Calculated properties

With SCAN, we obtain for cubic PtCoGe (F-43m, cubic) (constrained to the RhPtGe lattice) an electronic density of states near the Fermi level (within about 0.2 eV) of 0.664 states/eV per atom, an average vF of 5.581 10⁵ m/s, an electron spin polarization in an energy window around EF of -34.44 % and a largest local magnetic moment (spin contribution) of 1.427 μ_B.
Calculations on hexagonal GaBNAs (P-6m2, hexagonal) (under biaxial strain of +1% in the (0001) plane) with r²SCAN+D3(BJ) yield a total energy per atom referenced to zero strain of 5.202 meV per atom and an avg. in-plane stress (+ = tension) of 5.164 GPa.